Simulation summary

Calculations on a two-dimensional (2D) nanosheet of rhombohedral Mo3WS4Se4 (R3m) (1L) with PBE+D3(BJ) yield an energy of cleavage of 0.6 J/m².

With PBE+D3(BJ), we obtain for Cl at the S position (next to 3 Nb) in hexagonal NbMoS4 (P-6m2) (on 1 of 16 sublattice sites) a substitution energy E_sub of -0.7 eV.

With PBE, we obtain for Al at the Ge position (site 3 of 3) in monoclinic Ge3Si3N8 (Cc) (on 1 of 6 sublattice sites) a substitution energy E_sub of -1.2 eV.

With HSEsol, we obtain for the rhombohedral ScInO3 (11-20) surface (R3c) (film thickness 10.8 Å) an electron affinity of 4.2 eV.

Calculations on Rb2KAsCl3F3 (Fmm2) with PBEsol (remark: doubtful) yield a CBM effective mass of 1.19 m₀.

With PBEsol+D3, we obtain for a two-dimensional (2D) nanosheet of tetragonal In2SbBi (P4mm) (2-layer) a WF of 4.6 eV.

Calculations on bcc gold with PW91 yield an average v_F of 14.13 10⁵ m/s.

With PBE, we obtain for the cubic CoPd (001) surface (Fd-3m) (film thickness 5.6 Å) an average nearest-neighbor distance of 2.475 Å, a film thickness t from the outermost nuclear positions of 3.883 Å and a separation of the closest pair of atoms of 2.285 Å.